First-principles data

PBE run on BiK₂SbTe₄ in C2/m, #12, (010) surface, 11.2 Å film finished: ionization potential = 4.11 eV
rSCAN run on Cd2Hg2ZnS5 in Imm2, (100) surface, 8.1 Å film finished: ionization potential = 6.00 eV
r2SCAN run on B₃P₂N in Cmcm, #63, 2D sheet, 1 layer finished: ionization potential = 4.53 eV
r2SCAN run on BiCoTi in F-43m, #216, (110) surface, 6.3 Å film finished: ionization potential = 4.22 eV